DFT results

Calculations on K1 Lu1 O2 (R3m) with DFT (r2SCAN) yield a formation energy of -3.0 eV per atom. Calculations on Al3 Sn1 Zn2 (P4/mmm) with hybrid DFT (HSE06) yield a formation energy of 0.1 eV per atom. Calculations on MgScAlO4 (Imma) with MACE-MPA-0 (machine-learned potential) yield a formation energy of -3.2 eV per atom. Calculations on RbLi2F3 (Immm) with AM05 (remark: doubtful: it relaxed to a cell whose proportions differ from the given one's by over 8%) yield a formation energy of -3.0 eV per atom. Calculations on Ni1 Sb2 (Pnnm) with DFT (PBEsol) yield a formation energy of -0.2 eV per atom. When it is measured, the formation enthalpy is -74.1 kJ/mol (ε). Calculations on Cd1 Ge1 O6 Te1 (P312) with MS0 yield a formation energy of -1.4 eV per atom. Calculations on Hf2 Mo1 (P-3m1) with SevenNet-l3i5 (machine-learned potential) yield a formation energy of 0.0 eV per atom. With DFT-LDA, we obtain for Ge1 Pd1 Ti1 (P-6m2) (remark: doubtful: it includes the strain energy of another functional's geometry) a formation energy of -0.7 eV per atom. With BLYP+D3(BJ), we obtain for Ba2 Ge1 N4 Si1 (I-4) (remark: doubtful: it includes the strain energy of another functional's geometry) a formation energy of -1.1 eV per atom. With optB88-vdW, we obtain for As1 In3 P2 (Imm2) a formation energy of -0.2 eV per atom. With DFT (r2SCAN), we obtain for Cu1 In1 Mg1 Y1 (F-43m) a formation energy of -0.3 eV per atom. With OFR2, we obtain for Co3 Mg1 Ni1 Sc1 (R3m) (remark: doubtful: it includes the strain energy of another functional's geometry) a formation energy of -0.3 eV per atom. With rVV10, we obtain for H1 O2 Rh1 (Pmn21) a formation energy of -0.9 eV per atom. Calculations on In3AlP3Sb (R3m) with hybrid DFT (HSE06) yield a formation energy of -0.3 eV per atom. Calculations on Hf2 Pt3 Sc1 (P4/mmm) with r²SCAN+SOC yield a formation energy of -1.1 eV per atom. With DFT (r2SCAN), we obtain for Cs1 Ir1 O6 Rb2 (Fm-3m) a formation energy of -1.0 eV per atom. Calculations on P2 Sc1 Ta1 (P4/mmm) with hybrid DFT (HSE06) yield a formation energy of -1.1 eV per atom. With DFT (PBEsol), we obtain for C2 Si1 Ti1 W2 (Amm2) a formation energy of -0.2 eV per atom. Calculations on RbNaCdS2 (I-4m2) with DFT (PBEsol) yield a formation energy of -0.9 eV per atom. With hybrid DFT (HSE06), we obtain for Co2Pt2NiAl (P4mm) (remark: doubtful: it includes the strain energy of another functional's geometry) a formation energy of -0.4 eV per atom. Calculations on Ga1 K1 O2 (P63/mmc) with MACE-MPA-0 (machine-learned potential) yield a formation energy of -1.8 eV per atom. With DFT (r2SCAN), we obtain for C1 N3 Ti3 W1 (P4/mmm) a formation energy of -1.3 eV per atom. Calculations on Mg1 Si2 (R-3m) with DFT (r2SCAN) yield a formation energy of 0.0 eV per atom. Calculations on Ge1 Li2 Se3 (Imm2) with r²SCAN+SOC yield a formation energy of -0.9 eV per atom.